DFT results

amorphous-phase InGaZnO<sub>4</sub>, O atom (bonded to 2 In, 1 Ga and 1 Zn; to 1 In, 1 Ga and 1 Zn without the defect; 3.51 Å from the defect) at an O vacancy (charge +2; the missing O was bonded to 1 In, 1 Ga and 2 Zn; nearest metals Zn at 1.9 Å, Ga at 2.1 Å, Zn at 2.5 Å, In at 3.0 Å and Ga at 3.1 Å) by LAK on r2SCAN geometries (remark: such values missed their lab check; a learned potential made the glass; the sign means little, as η is near 1) => quadrupole coupling C_Q of ¹⁷O -2.87 MHz